Computed values

## tetragonal MgFeRhO₄ (P4₁22)
r2SCAN+U shifted to the HSE06 gap results
refractive index for 589 nm light polarised normal to the c axis: 2.34
index of refraction for c-polarized light (589 nm): 2.35

## triclinic C₂₄H₁₂B₂N₄S₄ (P1̄)
r2SCAN+rVV10 shifted to the HSE06 gap results
refractive index for 589 nm light polarised at an angle of 55° to the b-axis: 1.59
refractive index at 589 nm at 32° to the c axis: 3.58
refractive index n at 16° from [100] (λ = 589 nm): 2.18

## orthorhombic BaGa₂Te₂Se₂ (Cccm)
r2SCAN+rVV10 shifted to the HSE06 gap results
na(589 nm): 2.95
index of refraction for b-polarized light (589 nm): 2.51
index of refraction for c-polarized light (589 nm): 2.92

## rhombohedral molybdenum sesquioxide (R3̄c)
r2SCAN+U shifted to the HSE06 gap results
refractive index for 589 nm light polarised normal to the c axis: 2.67
index of refraction for c-polarized light (589 nm): 2.72

## Ce(IO3)3 (P21/c)
r2SCAN shifted to the HSE06 gap results
index of refraction for b-polarized light (589 nm): 1.91
refractive index at 589 nm at 5° to the c axis: 1.95
n(589 nm) nearly ⊥ bc: 2.01

## monoclinic K₂CuPu₃O₁₂ (C2/m)
r2SCAN shifted to the HSE06 gap results
refractive index n for 589 nm light polarised almost normal to the a–b plane: 2.38
index of refraction for b-polarized light (589 nm): 2.49
refractive index n at 9° from [100] (λ = 589 nm): 2.70

## KNpO4 (P21/c)
r2SCAN shifted to the HSE06 gap results
refractive index n at 22° from [100] (λ = 589 nm): 1.96
index of refraction for b-polarized light (589 nm): 2.03
refractive index at 589 nm at 33° to the c axis: 2.11

## monoclinic Tl₃BiSc₂S₆ (C2/m)
r2SCAN shifted to the HSE06 gap results
index of refraction for b-polarized light (589 nm): 3.44
refractive index n at 41° from [100] (λ = 589 nm): 3.45
refractive index at 589 nm at 24° to the c axis: 3.50